LaAuSn (P6_3/mmc, hexagonal) was studied in r2SCAN, where its formation energy equals -0.94 eV/atom. Within TASK, AlSbSiS (P3m1, trigonal) is found to have a mean electron effective mass of 0.53 m_e. Within r²SCAN-L, Ti3Nb3W2Al4 (I4/mmm) is found to have a formation energy of -0.25 eV/atom. Within MS0, SrLi2GeS2Se2 (C2, monoclinic) (biaxially strained by -2% in the (001) plane) is found to have a volume of 22.2 Å³/atom. KHF2 (R-3m, rhombohedral) was studied in r2SCAN, where its calculated band gap equals 7.37 eV. Cu2NiZrO4 (P2/m) was studied in PET-OMat-S (machine-learned potential), where its shear modulus (Hill average) equals 44.68 GPa, its Young's modulus (Hill average) equals 120.1 GPa, its Poisson's ratio (Hill average) equals 0.344, its longitudinal speed of sound in a polycrystal equals 5.818 km/s, its transverse speed of sound in a polycrystal equals 2.835 km/s and its elastic Debye temperature equals 406.1 K. Sc3Ru2Ga (P4/mmm, tetragonal) was studied in HSE12s, where its calculated band gap equals 0.00 eV. Within BLYP, Cd4SnTe5 (R-3m) (on the lattice of Pb4SnTe5) is found to have a density of states within about 0.2 eV of the Fermi level of 0.284 states/eV per atom. HfPt6Ga (P4/mmm, tetragonal) was studied in HSE03, where its calculated band gap equals 0.00 eV. HgPbSe (P3m1, trigonal) was studied in r2SCAN, where its bulk modulus equals 21 GPa. ZnSiPSb (Cc) was studied in r2SCAN (remark: doubtful), where its mean electronic relative permittivity equals 12.24 and its long-wavelength refractive index (mean over directions) equals 3.499. Within PET-MAD-S 1.6 (machine-learned potential), In2Ga3P2As3 (Imm2, orthorhombic) (biaxially strained by -1% in the (001) plane) (remark: without LO-TO splitting) is found to have a highest zone-center phonon frequency of 352 cm-1. SrZrSO6 (P312, trigonal) (+3.6% [11-20]/[0001] shear strain) was studied in r²SCAN+D3(BJ)-ATM, where its lowest optical phonon at the zone centre (negative if imaginary) equals 41.75 cm⁻¹, its mean electronic relative permittivity equals 3.484 and its long-wavelength refractive index (mean over directions) equals 1.867. Within r²SCAN+D3(BJ), Mg2Hg4Se3S3 (P1, triclinic) (remark: doubtful: it includes the strain energy of another functional's geometry) is found to have an energy of mixing from MgHg2S3 and MgHg2Se3 in the Cmc21 structure of -6.747 meV/atom. Within r²SCAN+D3(BJ)-ATM, Sr5MgO6 (C2/m, monoclinic) (biaxially strained by +1% in the (100) plane) is found to have a volume of 16.0 Å³/atom. Li3Ga (Fm-3m, cubic) was studied in PBEsol, where its density of states within about 0.2 eV of the Fermi level equals 0.393 states/eV per atom and its mean Fermi velocity equals 8.137 10⁵ m/s.